Simulation summary

PBEsol gives the band of the rock of CH3 bonded to Si (mixed with the antisymmetric Si-C stretch of CH3 bonded to Si; the 2nd highest in wavenumber of 3 such; 2 modes per cell) at the reacting site before the step O-SiMe3* + AlCl3 → O-AlCl2* + SiMe3Cl (earlier: SiMe3(NMe2) binds at O-H and loses NMe2 as HNMe2) on α-cristobalite SiO2(101) with 4.9 single silanols per nm² (1.6 nm² cell) (remark: such values missed their lab check in r2SCAN+rVV10) an intensity-weighted band center in the harmonic approximation of 740 cm^-1.